First-principles data

ZnYCsTe3(041) surface (Cmcm) / r2SCAN / surface energy 0.30 J m⁻²
SnCo2Zr2Te(011) surface (Pmc21) / r2SCAN+rVV10 / surface energy 1.43 J m⁻²
AlMgCaNaS4(010) surface (Pc) / r2SCAN / surface energy 0.36 J m⁻²
B3O2F5(001) surface (P21/c), different surface termination / r2SCAN / surface energy 0.05 J m⁻²
HgIn2Se4 (Fd-3m), (110) surface / r2SCAN+rVV10 / surface energy 0.47 J m⁻²
AlHf2Si2(112) surface (Immm) / r2SCAN / surface energy 1.51 J m⁻²
Ti4Ag2O9(11-20) surface (P-3c1) / r2SCAN / surface energy 1.03 J m⁻²
GdAlNb2O6 (Ima2), (010) surface / r2SCAN (remark: may be polar) / surface energy 1.38 J m⁻²
Cu4B9Se9(001) surface (P-1) / r2SCAN / surface energy 0.15 J m⁻²
vanadium dioxide(B) (C2/m), (001) surface plane / r2SCAN / surface energy 0.58 J m⁻²
AlBeKAs2(001) surface (I-4m2) / r2SCAN+rVV10 (remark: may be polar) / surface energy 0.98 J m⁻²
Cs2GeH3 (P3m1), (0001) surface / r2SCAN / surface energy 0.11 J m⁻²
V4N5(0001) surface (P63/mmc) / PBEsol / surface energy 2.43 J m⁻²
Cd4SiAs4 (P21), (101) surface / r2SCAN+rVV10 / surface energy 0.53 J m⁻²
CoBO3(031) surface (Ama2) / r2SCAN / surface energy 0.91 J m⁻²
Cu3AsS3(01-12) surface (R3c) / r2SCAN+rVV10 / surface energy 0.45 J m⁻²